First-principles data

* Al(111) (clean surface), ordered monolayer of the phosphonic acid C10H6F17O3P (R-PO(OH)2 → RPO3H* + ½ H2, R = 1H,1H,2H,2H-perfluorodecyl), molecules packed at 2.42 per nm², 1 to a cell: rev-vdW-DF2 (remark: not checked against measurements; a thicker slab binds a little more weakly) grafting energy per molecule from the vapour onto the ungrafted surface (favourable when negative) -3.08 eV, grafting energy per unit area from the vapour onto the ungrafted surface (negative = favourable) -7.5 eV/nm²
* pristine (101̄0) face of GaN, ordered monolayer of the thiol C11H25NS (R-SH → RS* + H*, R = 11-aminoundecyl, H* on a surface anion), molecules packed at 3.04 per nm², 1 to a cell: r2SCAN+rVV10 on rev-vdW-DF2 geometries (remark: not checked against measurements) grafting energy per molecule from the vapour onto the ungrafted surface (favourable when negative) -3.87 eV
* clean rutile TiO₂(110), ordered monolayer of the phosphonic acid C18H39O3P (R-PO(OH)2 → RPO3H* + H*, R = octadecyl, H* on a surface anion), molecules packed at 2.61 per nm², 1 to a cell: rev-vdW-DF2 (remark: not checked against measurements; sensitive to the slab's thickness) grafting energy per molecule from the vapour onto the ungrafted surface (favourable when negative) -3.99 eV, grafting energy per unit area from the vapour onto the ungrafted surface (negative = favourable) -10.4 eV/nm²
* Ag(111) (clean surface), ordered monolayer of the amine C8H19N (R-NH2 → RNH2*, R = octyl), molecules packed at 4.63 per nm², 1 to a cell: rev-vdW-DF2 (remark: not checked against measurements) grafting energy per molecule from the vapour onto the ungrafted surface (favourable when negative) -1.03 eV, grafting energy per unit area from the vapour onto the ungrafted surface (negative = favourable) -4.8 eV/nm², work function Φ of the uncoated substrate 4.77 eV
* pristine (110) face of RuAl, ordered monolayer of the carboxylic acid C9H18O2 (R-COOH → RCOO* + ½ H2, R = octyl), molecules packed at 3.99 per nm², 1 to a cell: r2SCAN+rVV10 on rev-vdW-DF2 geometries (remark: not checked against measurements; r2SCAN+rVV10's magnetism here may be an artefact) grafting energy per molecule from the vapour onto the ungrafted surface (favourable when negative) -1.97 eV, work function Φ of the uncoated substrate 4.80 eV
* Rh(111) (clean surface), ordered monolayer of the thiol C6H6S (R-SH → RS* + ½ H2, R = phenyl), molecules packed at 4.02 per nm², 2 to a cell: BEEF-vdW on rev-vdW-DF2 geometries (remark: not checked against measurements; a ring has leant over, and binds through its carbons) grafting energy per molecule from the vapour onto the ungrafted surface (favourable when negative) -1.36 eV